Calculated properties

## HfTa4C5 [R-3m], Nb substituting for Hf, 1 in 4
r²SCAN results
unit-cell parameter a: 3.174 Å
lattice parameter c: 38.84 Å
average bond length at the dopant site (6 nearest neighbors): 2.270 Å
change in cell volume per atom: -0.488 %

## orthorhombic Al12 Cu1 Ru1 [Amm2], substitutional Zn on the Al site (next to 9 Al and 2 Ru), site fraction 1/48
r²SCAN results
remark: doubtful: the k-mesh, or the interpolation on it, may be too coarse
unit-cell parameter a: 8.743 Å
b-axis lattice constant: 7.483 Å
lattice parameter c: 6.635 Å